DFT results

* monoclinic Cs₂GeS₄ (space group C2/m): r2SCAN+rVV10 elastic constant C46 -0.6 GPa
* orthorhombic Zn₅Ga₂Al₂ (space group Imma): r²SCAN resistivity–mean free path product along the worst axis 11.7 ×10⁻¹⁶ Ω m²